Cd8Ru3Nb5O28 [C2]; hybrid DFT (HSE06); computed bandgap energy 1.95 eV
Cu2MnO8P2 [P-1, No. 2]; r2SCAN+U (remark: the magnetic order is undecided); maximum atomic magnetic moment μ_max 4.22 Bohr magnetons; net magnetization 0.00 T; E(lowest non-FM order) − E(FM) -28 meV per magnetic atom